formula  space group  functional  Raman shift Δν̃ of the most intense peak [1/cm]  percent area of the most intense Raman band  Raman efficiency (strongest line) [×10⁻⁹ per cm per sr]  total Raman efficiency S_tot [×10⁻⁹ per cm per sr]  directionally averaged high-frequency permittivity
(H3O)LiSO4  Pna21  r2SCAN  983  13  28  220  2.23